PBEsol gives Na2O (No. 224) (on the lattice of Ag2O) (remark: doubtful) a directionally averaged hole effective mass (harmonic mean) of 0.779 m0. PBE predicts that LiCdPO4 (No. 82) (remark: doubtful) has a directionally averaged hole effective mass (harmonic mean) of 3.925 m0. r²SCAN predicts that NaPF4 (No. 166) has a directionally averaged hole effective mass (harmonic mean) of 3.301 m0. PBEsol predicts that Au4PF (No. 215) has a directionally averaged hole effective mass (harmonic mean) of 0.220 m0.